DFT results

Compound	Symmetry	Case	Theory	Result
ZnPt₃O₄	P2/m, monoclinic	spin-orbit: if heavy	Eliashberg theory (on r2SCAN's linear response, with PBEsol's spin-orbit correction)	T_c (iso. Eliashberg, r2SCAN, incl. any SOC correction) 0.0 K; anisotropic Eliashberg Tc with the r2SCAN functional (incl. SOC correction, if any) 0.0 K; λ 0.10; ω_ln 12.4 meV; Sommerfeld coefficient γ (r2SCAN, SOC-corrected where applicable) 3.21 mJ/(mol K²); electron–phonon coupling constant times mean square phonon energy (r2SCAN, including any spin–orbit correction) 73 meV²
full-Heusler ScPd₂Sn	-	spin-orbit: if heavy	Eliashberg theory (on r2SCAN's linear response, with PBEsol's spin-orbit correction)	T_c (iso. Eliashberg, r2SCAN, incl. any SOC correction) 2.8 K; anisotropic Eliashberg Tc with the r2SCAN functional (incl. SOC correction, if any) 3.1 K; electron-phonon coupling strength from r²SCAN with any correction for spin-orbit interaction 0.77; logarithmic moment ω_log of the Eliashberg spectral function at the r2SCAN level, after any spin-orbit correction 7.5 meV; Sommerfeld coefficient γ (r2SCAN, SOC-corrected where applicable) 7.14 mJ/(mol K²); London magnetic penetration depth of the defect-free crystal (r2SCAN plus any SOC correction) 59 nm